Simulation summary

r²SCAN predicts that a Ga atom (bonded to 4 O; 3.72 Å from the defect) at interstitial H (charge -1; as a hydroxyl; nearest metals Ga at 2.4 Å, Ga at 2.4 Å, Ga at 2.9 Å, Ga at 3.3 Å and Ga at 3.4 Å) in amorphous Ga₂O₃ (a-Ga₂O₃) (remark: such values missed their lab check; a learned potential made the glass; metals trap two of the electrons; includes a lasting rearrangement of the glass) has a quadrupole coupling C_Q of ⁷¹Ga of 25.7 MHz and a field-gradient asymmetry η of 0.11.